bare Cu(111) slab, HfCl4 adsorbed on a full inhibitor layer of butylsilane (bound by SiH3(nBu) → SiC4H11* + ½ H2; 6.1 per nm²), in-plane cell area 1.48 nm² / r2SCAN+rVV10 (remark: not checked against measurements) / ΔE_ads for the molecularly adsorbed state (negative = stable) -0.30 eV
germanium (100) surface, 2×1 dimer reconstruction, with one hydrogen atom on each dimer atom, MoCl5 adsorbed, A = 1.28 nm², P = 10 Pa / transition-state theory on optB88-vdW//r2SCAN+rVV10 (remark: not checked against measurements; an electron probably moves on adsorption) / log10(equilibrium coverage) of the molecularly adsorbed species at 250 °C, as a fraction of sites and with reactions neglected -3.5
disordered RuO2 layer on Ru(0001), with 3.8 OH per nm² (a model of ruthenium's native oxide), bis(cyclopentadienyl)dimethylhafnium adsorbed, 1.57 nm² cell / r2SCAN+rVV10 (remark: a lower, reacted state exists; one patch of a glass that a learned potential made) / Δμ per cell on adsorption (positive for positive end outward) 1.14 e Å / ΔWF upon adsorption -1.30 eV / ZPVE contribution to the adsorption energy 0.11 eV
bare Ru(10-10), reaction [C6H5N]H* + Hf(NMe2)4 → [C6H5N]Hf(NMe2)3* + HNMe2 (Hf(NMe2)4 = tetrakis(dimethylamido)hafnium) at a full inhibitor layer of aniline (bound by aniline → C6H6N* + ½ H2; 3.3 per nm²), 0.92 nm² cell, gas at 10 Pa / transition-state theory on rev-vdW-DF2//r2SCAN+rVV10 (remark: not checked against measurements; crowded by its periodic images; its electronic state is in doubt; r2SCAN+rVV10's magnetism here may be an artefact; with estimated vibrations) / lg(r_net / s⁻¹) per site, competing pathways excluded, T = 150 °C -14.4 / lg(r_net / s⁻¹) per site, competing pathways excluded, T = 250 °C -13.0 / lg(r_net / s⁻¹) per site, competing pathways excluded, T = 350 °C -12.0